| Crystal | Symmetry | Case | Functional | Quadrupole coupling eQVzz/h of ²⁷Al [MHz] | Net spin on the atom (in its Voronoi cell) [electrons] |
|---|---|---|---|---|---|
| α-Al2O3 | R-3c | N on O's site next to a vacancy of O, charge +2, spin 1/2, about C1 symmetry, nucleus: Al with 5 O at 1.86 to 1.97 Å and 1 N at 2.00 Å, 2.0 Å from the atom with the most spin | PBEsol on HSE06 geometries | -1.49 | 0.007 |